Simulation summary

## Fe2ZnSn4 in No. 166
AM05 results
remark: not the ground state; doubtful: it includes the strain energy of another functional's geometry
energy of formation: 0.11 eV/atom